Computed values

| Formula | Case | Functional | Remark | Si_Rh–V_Rh pair migration barrier along [1̄01] [eV] | Si_Rh–V_Rh pair migration barrier along [12̄1] [eV] | Migration energy of the Si interstitial or interstitialcy along [1̄01] [eV] | Migration energy of the Si interstitial or interstitialcy along [12̄1] [eV] |
|---|---|---|---|---|---|---|---|
| Si diffusion along the coincidence interface of Rh(111) with Si-terminated 3C-SiC(111) | matched at 4:3 surface cells, rotated by 30°, SiC strained by 0.7% and 0.7% | DFT-PBEsol | the same calculation in r2SCAN missed its lab check; an idealized interface | 1.19 | 1.19 | 1.06 | 1.06 |